Q: What does GGA-PBEsol give for TiRu2Pt (space group P4/mmm)?
A: The unit cell dimension a is 3.813 angstrom, the unit-cell edge length c is 3.861 angstrom, the mass density is 13.17 g/cc and the average nearest-neighbor distance is 2.696 angstrom.